harmonic transition-state theory on RPBE//rev-vdW-DF2 run on surface reaction Ir(hfac)(CO)2* -> Ir(hfac)(CO)* + CO* over the (211) facet of Ir precovered with 2.2 B per nm², 1.82 nm² cell, hfac: hexafluoroacetylacetonate (remark: may be too fast, as any rise to the separated fragments isn't counted) finished: log10 of the forward rate constant in s⁻¹ (200 °C) = 8.7, log10 of the forward rate constant in s⁻¹ (300 °C) = 9.4, log10 of the forward rate constant in s⁻¹ (400 °C) = 9.9, log10 of the reaction probability per collision from the gas (300 °C) = 0.0